First-principles data

Calculations on a Mo substitutional on Zr (next to 3 N) in Zr3CN (R3m) (on 1 of 21 sublattice sites) with DFT-PBEsol yield a density of states within about 0.4 eV of the Fermi level of 0.547 states/eV per atom.

Calculations on Sn2Cu3Co3 (Pmmm) with BEEF-vdW yield a density of states within about 0.4 eV of the Fermi level of 0.937 states/eV per atom, a spin polarisation near the Fermi level of -42.12 % and a largest spin moment on one atom of 0.913 μB.

With hybrid DFT (HSE06), we obtain for Zn2YbAs2 (P-3m1) (remark: doubtful) a density of states within about 0.4 eV of the Fermi level of 0.009 states/eV per atom.

With DFT (r2SCAN), we obtain for a Li substitutional on Pd (next to 6 Co and 6 Pd) in Pd3Co3Fe2 (P3m1) (doped with 16.7% lithium) a density of states within about 0.4 eV of the Fermi level of 0.675 states/eV per atom, a spin polarisation near the Fermi level of -56.86 %, a net spin moment of the cell of 24.31 μB and a largest spin moment on one atom of 3.040 μB.

With DFT (r2SCAN), we obtain for an I substitutional on Se (site 1 of 4) in MoTaS2Se2 (P3m1) (on 1 of 12 sublattice sites) a density of states within about 0.4 eV of the Fermi level of 0.441 states/eV per atom.

With mBEEF, we obtain for a neutral vacant Mo site (site 1 of 3) in CrMo7 (R-3m) (simulation box of 32 atoms) a density of states within about 0.4 eV of the Fermi level of 0.662 states/eV per atom.

With hybrid DFT (HSE06), we obtain for a Br substitutional on S in O3-lithium titanium disulfide (doped with 5.56% bromine) (remark: doubtful: the cell isn't fully relaxed) a density of states within about 0.4 eV of the Fermi level of 0.174 states/eV per atom.

Calculations on a neutral Ti vacancy (site 5 of 5) in Ti5Nb2C6N (P1) (28-atom cell) with optB86b-vdW yield a density of states within about 0.4 eV of the Fermi level of 0.261 states/eV per atom.

With hybrid DFT (HSE06), we obtain for a Sb substitutional on P (site 2 of 3) in Ni3RuY2P4 (P-4m2) (on 1 of 16 sublattice sites) a density of states within about 0.4 eV of the Fermi level of 0.305 states/eV per atom.

With DFT (r2SCAN), we obtain for a neutral vacant W site (next to 4 Mo and 4 W) in MoW2Ta (Pmmm) (simulation box of 32 atoms) a density of states within about 0.4 eV of the Fermi level of 0.567 states/eV per atom.

Calculations on Ru3WTa4 (I4/mmm) with hybrid DFT (HSE06) yield a density of states within about 0.4 eV of the Fermi level of 0.577 states/eV per atom.

Calculations on a neutral vacant Mn site (next to 2 Mn and 6 Sb) in SnMn4Sb3 (P-6m2) (simulation box of 32 atoms) with DFT-PBEsol yield a density of states within about 0.4 eV of the Fermi level of 0.704 states/eV per atom, a spin polarisation near the Fermi level of -22.40 %, a net spin moment of the cell of 41.01 μB and a largest spin moment on one atom of 2.997 μB.

With vdW-DF3-opt2, we obtain for CaZn3Ge2 (C2/m) a density of states within about 0.4 eV of the Fermi level of 0.244 states/eV per atom.

Calculations on Mo substituting for In in Pd3In (Pm-3m) (1 in 8) with AM05 yield a density of states within about 0.4 eV of the Fermi level of 0.640 states/eV per atom.

Calculations on neutral Ga on the N site in GaZr4PN2 (P-6m2) (simulation box of 32 atoms) with DFT (LDA) yield a density of states within about 0.4 eV of the Fermi level of 0.301 states/eV per atom.

Calculations on a neutral In-on-Ni antisite in Ni4CuIn (F-43m) (24-atom cell) with HISS (remark: not the ground state; doubtful) yield a density of states within about 0.4 eV of the Fermi level of 0.507 states/eV per atom.

With BEEF-vdW, we obtain for SnNb4C2S (P-6m2) a density of states within about 0.4 eV of the Fermi level of 0.473 states/eV per atom.

With DFT-PBEsol, we obtain for a neutral Co interstitial in GaCo2Y2 (P4/mbm) (simulation box of 30 atoms) (remark: doubtful: it relaxed to a cell whose proportions differ from the given one's by over 8%) a density of states within about 0.4 eV of the Fermi level of 0.929 states/eV per atom, a spin polarisation near the Fermi level of -1.76 %, a net spin moment of the cell of 0.682 μB and a largest spin moment on one atom of 0.357 μB.

Calculations on a Ge substitutional on Si in Al6CoSi2 (P-62m) (doped with 25% germanium) with DFT (r2SCAN) yield a density of states within about 0.4 eV of the Fermi level of 0.231 states/eV per atom.

Calculations on AlPd6Ta (P4/mmm) with LAK yield a density of states within about 0.4 eV of the Fermi level of 0.206 states/eV per atom.

With DFT (r2SCAN), we obtain for neutral Ni on the Co site (next to 8 Co, 2 Cu and 2 Ni) in CuNiCo4 (R3) (simulation box of 24 atoms) a density of states within about 0.4 eV of the Fermi level of 0.828 states/eV per atom, a spin polarisation near the Fermi level of -69.67 %, a net spin moment of the cell of 31.37 μB and a largest spin moment on one atom of 1.960 μB.

Calculations on a neutral Au vacancy in Pt4PdAu (P4/mmm) (24-atom cell) with BEEF-vdW yield a density of states within about 0.4 eV of the Fermi level of 1.496 states/eV per atom.

Calculations on an Al substitutional on Ni (site 3 of 3) in Ni3Pd4VGe4 (P-4m2) (on 1 of 12 sublattice sites) with DFT (r2SCAN) yield a density of states within about 0.4 eV of the Fermi level of 0.477 states/eV per atom, a spin polarisation near the Fermi level of -10.40 % and a largest spin moment on one atom of 1.925 μB.

Calculations on PdNi3B2 (Pm) with hybrid DFT (HSE06) yield a density of states within about 0.4 eV of the Fermi level of 0.309 states/eV per atom.